{"formula": "wet-chemical oxidation of the Si-C bond in a SiOCH low-k dielectric (Si(OSiH3)3-CH3 cluster) by aqueous H2SO5", "case": "3 further explicit waters, etchant at 1 mol/L, its parts already together, an alternative to the lowest path found, one-step oxidation", "xc": "LC-ωPBE-D3(BJ)/SMD//B3LYP-D4", "remark": "this method missed its lab check", "Gibbs energy barrier at 25 °C (largest rise from the reactants or any minimum reached first) [kJ/mol]": 205.9}
{"formula": "H⁻ + CH2C(O)OH⁺ (rearranged) ion-pair channel of gas-phase AcOH under electron impact", "case": "parent molecule: acetic acid", "xc": "CCSD(T)//ωB97X-D3(BJ)", "remark": "not checked against measurements", "thermochemical threshold energy at 0 K [eV]": 11.61}
{"formula": "hydroxylated α-Al2O3(1-102) substrate with 4.1 × 10¹⁴ terminal and 4.1 × 10¹⁴ bridging OH groups per cm²", "case": "surface Al atom (bonded to 6 O; 3.1 Å below the surface's top heavy atom; one of 10 alike)", "xc": "PBEsol ΔSCF on r2SCAN+rVV10 geometries", "remark": "its calibration, in a metal, may not carry over", "core-level Al 2p3/2 binding energy (from the vacuum level, calibrated to one measured line) [eV]": 78.71}
{"formula": "gas-phase ligand-exchange intermediate (reactants ScCl3 + BH3, products ScHCl2 + BH2Cl)", "case": "singlet state, old and new bonds both present", "xc": "PW6B95-D3(BJ)//ωB97X-D3(BJ)", "remark": "not checked against measurements", "enthalpy at 298 K relative to the separated reactants [kJ/mol]": -122.4}
{"formula": "amorphous Ru50Ta50 with one Ta atom replaced by Nb", "case": "mean of the per-site values", "xc": "PBEsol on r2SCAN geometries", "remark": "not checked against measurements; a learned potential made the glass; only 2 sites gave a value", "substitution energy (against bulk Nb and bulk Ta) [eV]": 0.06}
{"formula": "Cu", "sg": "Fm-3m", "case": "(301) surface, unreconstructed, vicinal to (100)", "experiment": "Cu (Fm-3m): mean surface energy 1.725 J/m²", "xc": "r2SCAN+rVV10 on rescaled PBEsol geometries", "remark": "not checked against measurements", "surface energy [J/m²]": 2.16}
{"formula": "InGaZnO4 (amorphous, low density, 5.24 g/cm³)", "case": "Zn atom (bonded to 4 O; 3.08 Å from the defect) at interstitial H (charge +1; as a hydroxyl; nearest metals Zn at 2.6 Å, In at 2.6 Å, In at 2.7 Å, Zn at 2.9 Å and Zn at 3.1 Å)", "xc": "LAK on r2SCAN geometries", "remark": "such values missed their lab check; a learned potential made the glass", "quadrupole coupling C_Q of ⁶⁷Zn [MHz]": 20.4}
{"formula": "Al3Ti", "sg": "I4/mmm", "case": "interstitial Cl, D022 structure", "xc": "DFT (PBEsol)", "remark": "not checked against measurements; a host atom left its site as it relaxed", "formation energy relative to that of Cl's most stable site (extreme Al-rich limit, where a native defect costs no energy) [eV]": 2.49, "formation energy relative to that of Cl's most stable site (extreme Ti-rich limit, where a native defect costs no energy) [eV]": 2.70, "formation energy relative to that of Cl's most stable site (chemical potentials midway between their two extremes) [eV]": 2.38}
{"formula": "cubic Y2O3", "sg": "Ia-3", "case": "interstitial W", "xc": "hybrid DFT (HSE06)", "remark": "a lower state may be missing; spin-orbit coupling matters here, and is left out; less sure for a partly filled d or f shell; an unsure finite-size correction; a charge may not be stable; the host's gap may be too narrow; this method missed its lab check", "transition level above valence band (+6/+5) [eV]": 1.52, "transition level below conduction band (+6/+5) [eV]": 4.13}
{"formula": "electron-induced heterolytic dissociation CoH(CO) → CoH⁻ + CO⁺ in the gas phase", "xc": "PBE0-D3(BJ)//ωB97X-D3(BJ)", "remark": "not checked against measurements; the double hybrid and the other functionals disagree; a ground state's spin is unsure", "thermochemical threshold energy at 0 K [eV]": 14.91}
{"formula": "the reaction MoH2Cp2* → MoH2(Cp)* + (Cp)* on Mo(321)", "xc": "optB88-vdW//rev-vdW-DF2", "remark": "the same calculation in rev-vdW-DF2 missed its lab check; the saddle has no imaginary mode on a rigid slab; it probably has a faster way to split; the top lies below the separated reactants or products", "activation barrier from the adsorbed reactant [eV]": -0.02, "energy of the transition state relative to the gas-phase reactant [eV]": -4.33}
{"formula": "fluorinated monoclinic ZrO2(-111), with 18.0 F per nm²", "case": "top Zr atom (originally bonded to already come out onto the surface, 6.4 Å from its site, and has 6 F) carrying 2 Cl (the surface has 2 F fewer), in a rebuilt form of the surface, 1.33 nm² cell", "xc": "r2SCAN+rVV10", "remark": "the surface has many rebuilt forms, and lower ones may exist; the surface is metastable, as it has a lower form", "Bader charge of the Zr atom [e]": 2.65, "total Bader charge of the ligands [e]": -1.21, "outward displacement of the Zr atom [Å]": 0.01, "length of the Zr atom's shortest bond to the surface [Å]": 2.19, "number of the Zr atom's remaining bonds to the surface": 3}
{"formula": "coherent rutile TiO2/SiO2 multilayer with periodic (100) stacking", "case": "2 and 1 cation planes in turn, stress-free, space group Pnnm", "xc": "DFT (PBEsol)", "remark": "not checked against measurements", "lowest zone-center optical phonon (36-atom cell, no LO-TO splitting) [cm-1]": 96, "highest zone-center optical phonon (36-atom cell, no LO-TO splitting) [cm-1]": 885}
{"formula": "rhenium", "sg": "P6_3/mmc, hexagonal", "case": "shear displacement of 1/3[1-100] across the (0001) slip plane, normal strain of +3% across the plane (positive = tensile), σ_⊥ held at the resulting value and its work included", "xc": "RPBE on r2SCAN geometries", "remark": "not checked against measurements; the crystal is soft or unstable, so it depends on the cell's height", "unstable stacking fault energy (relaxed only along the normal) [mJ/m²]": 535, "fault energy after the whole slip (relaxed only along the normal) [mJ/m²]": 172}
{"formula": "gaseous Ru(allyl)", "case": "name: (allyl)ruthenium", "xc": "CCSD(T)//ωB97X-D3(BJ)", "remark": "not checked against measurements; a ground state's spin is unsure; lacks the spin-orbit correction; not a one-electron transition, so may not be a spectrum's first strong band", "anion vertical detachment energy [eV]": 0.45}
{"formula": "gas-phase dissociative electron attachment e⁻ + ReO3Me → ReO3⁻ + CH3", "xc": "r2SCAN-D4//ωB97X-D3(BJ)", "remark": "not checked against measurements", "thermochemical threshold energy at 0 K [eV]": 0.16}
{"formula": "gas-phase dissociative ionization e⁻ + SiH3(CH2tBu) → SiH3⁺ + CH2tBu + 2 e⁻", "xc": "r2SCAN-D4//ωB97X-D3(BJ)", "remark": "not checked against measurements", "thermochemical threshold energy at 0 K [eV]": 11.62}
{"formula": "antimonselite (diantimony triselenide)", "case": "In on the Sb site (InSb), 4c site, 5 selenium neighbours, average distance 2.84 Å, chemical potentials fixed at the pure-element values", "xc": "hybrid DFT (HSE06)", "remark": "not checked against measurements", "formation energy with Fermi level in mid gap [eV]": -0.47, "most stable charge with Fermi level in mid gap [e]": 0.00, "formation energy with Fermi level at valence band top (charge 0) [eV]": -0.47}
{"formula": "4H-polytype SiC, (000-1) surface with bilayer steps, remaining dangling bonds terminated by H", "case": "reaction Br* + H* → HBr(g) (recombinative desorption) at two neighbouring atoms of a step's edge (Si-Br and Si-H), in-plane supercell area 2.62 nm²", "xc": "r2SCAN+rVV10", "remark": "the saddle may be that of another motion", "zero-point correction to the activation barrier [eV]": -0.11}
{"formula": "Pt on Se's site in free-standing monolayer 2H-MoSe2", "xc": "r2SCAN+rVV10", "remark": "such values missed their lab check", "transition level above valence band (0/-1) [eV]": 1.63, "transition level below conduction band (0/-1) [eV]": -0.06, "transition level relative to the vacuum level (0/-1) [eV]": -3.95}
{"formula": "ordered PbZr0.5Ti0.5O3", "sg": "R3m, rhombohedral", "case": "F on the O site (FO), occupying the 9b position with 1 Ti and 1 Zr neighboring it at an average of 2.05 Å, atoms exchanged with the pure elemental phases", "xc": "rev-vdW-DF2 with HSE06 band edges", "remark": "not converged with the cell's size; not checked against measurements", "formation energy with Fermi level in mid gap [eV]": -1.15, "most stable charge with Fermi level in mid gap [e]": 1}
{"formula": "clean AlAs(110)", "case": "reaction Zn(CH3)2(g) → ZnCH3* + CH3* (dissociative adsorption; ZnCH3 goes to the As atom and CH3 to the Al atom) at two bonded surface atoms (bare Al and bare As), 1.36 nm² cell", "xc": "ωB97M-V//r2SCAN+rVV10", "remark": "not checked against measurements", "adsorption energy before reaction (negative if bound) [eV]": -1.39, "reaction energy (from the separated reactants to the product) [eV]": -1.59}
{"formula": "distorted, bare (100) slab of cubic TaN", "case": "O atom (bonded to H and C, and to Ta of the surface) of intact adsorbed iPrOH, at a coverage of 0.65/nm²", "xc": "r2SCAN ΔSCF on r2SCAN+rVV10 geometries", "remark": "not checked against measurements; the thin slab distorts; the surface is metastable, as it has a lower form; the slab is probably too thin, so it may be 0.4 eV off", "core-level O 1s binding-energy shift (relative to O bonded to H and C in gaseous iPrOH, after adding the adsorbate-free surface's work function) [eV]": -0.82, "initial-state part of the O 1s shift (relative to O bonded to H and C in gaseous iPrOH, after adding the adsorbate-free surface's work function) [eV]": 2.00, "final-state (screening) part of the O 1s shift (relative to O bonded to H and C in gaseous iPrOH, after adding the adsorbate-free surface's work function) [eV]": -2.82}
{"formula": "β-Si3N4(0001) slab covered with 6.0 F/nm² and 6.0 NH/nm²", "case": "etch step (*N)2(*NH)SiF + H2O(g) → (*N)2SiF(OH)···*NH2 (H2O adding across the Si-N back bond (to *NH)), A_cell = 1.50 nm²", "xc": "r2SCAN+rVV10", "remark": "this method missed its lab check on barriers", "activation barrier (from the adsorbed state) [eV]": 1.62, "transition-state energy (relative to the separated reactants) [eV]": 1.17, "reverse barrier [eV]": 0.63}
{"formula": "silanol-terminated SiO2 (α-cristobalite, (101) face) with 4.9 single ≡Si–OH sites per nm²", "case": "C atom (bonded to 3 H and N; one of 2 alike) of intact adsorbed AlH3(NEtMe2), at a coverage of 0.61/nm²", "xc": "r2SCAN ΔSCF on r2SCAN+rVV10 geometries", "remark": "not checked against measurements", "core-level C 1s binding-energy shift (relative to C bonded to 3 H and N in gaseous AlH3(NEtMe2)) [eV]": -0.34, "initial-state part of the C 1s shift (relative to C bonded to 3 H and N in gaseous AlH3(NEtMe2)) [eV]": 0.18, "final-state (screening) part of the C 1s shift (relative to C bonded to 3 H and N in gaseous AlH3(NEtMe2)) [eV]": -0.52}
{"formula": "gas-phase ion-pair formation e⁻ + RhCp(CO)(OH2) → RhCp(OH2)⁻ (as loosely held pieces) + CO⁺ + e⁻", "xc": "B2GP-PLYP-D3(BJ)//ωB97X-D3(BJ)", "remark": "not checked against measurements", "thermochemical threshold energy at 0 K [eV]": 16.10}
{"formula": "an extra Ru atom in amorphous Ru72B28", "case": "relaxed from the largest voids, mean over sites", "xc": "DFT (r2SCAN)", "remark": "not checked against measurements; a learned potential made the glass; other atoms move most in some hops; a lower path may be missing", "solution energy at the easiest hop's saddle (against bulk Ru) [eV]": 2.61}
{"formula": "the aqueous conversion of [Y(H2O)8]³⁺ (square antiprismatic, singlet) to [Y(H2O)9]³⁺ (tricapped trigonal prismatic, singlet)", "case": "balanced by liquid water", "xc": "PBE0-D3(BJ)/SMD//B3LYP-D4 with no outer waters", "remark": "not checked against measurements", "standard Gibbs energy change at 25 °C [kJ/mol]": 19.5}
{"formula": "amorphous SiN:H containing 20 at.% hydrogen (modeled as Si44N62H26)", "case": "one Ar atom, most favorable site in one cell, center to nearest glass atom 2.16 Å before insertion, shortest contact after insertion 2.31 Å for Ar–H, no thermal motion", "xc": "r2SCAN+rVV10", "remark": "the glass is a bond-switching model", "Bader charge of Ar [e]": -0.02, "largest displacement of an atom of the glass [Å]": 0.30, "strain energy of the glass [eV]": 0.15}
{"formula": "La-doped polar orthorhombic ZrO2 (Pca2₁) with La on 6.25% of cation sites and charge-compensating vacancies on 1.56% of O sites", "case": "(001) thin film under 0% biaxial strain, one quasirandom Zr30La2O63 supercell", "xc": "DFT-LDA", "remark": "not checked against measurements", "calculated band gap (counting any defect levels) [eV]": 3.37}
{"formula": "Zr3Au2Al", "sg": "Fd-3m", "case": "r2SCAN structure", "xc": "PBEsol + Boltzmann transport with a constant mean free path", "remark": "not checked against measurements", "transverse orbital magnetoresistance Δρ/ρ (averaged over three axes, with field times mean free path at 100 T nm) [%]": 7.3, "transverse orbital magnetoresistance Δρ/ρ (averaged over three axes, with field times mean free path at 1000 T nm) [%]": 130, "longitudinal orbital magnetoresistance Δρ/ρ (averaged over three axes, with field times mean free path at 100 T nm) [%]": 4.6, "longitudinal orbital magnetoresistance Δρ/ρ (averaged over three axes, with field times mean free path at 1000 T nm) [%]": 57}
{"formula": "neutral Ag atom interacting with a neutral Os atom in vacuum", "case": "lowest state found, head-on (180° c.m. scattering), c.m. energies", "xc": "scalar-relativistic CCSD(T)", "remark": "not checked against measurements; lacks spin-orbit coupling, which matters here", "distance of closest approach (at 1 eV) [Å]": 2.083, "distance of closest approach (at 3 eV) [Å]": 1.959, "distance of closest approach (at 10 eV) [Å]": 1.742, "distance of closest approach (at 30 eV) [Å]": 1.485, "distance of closest approach (at 100 eV) [Å]": 1.210}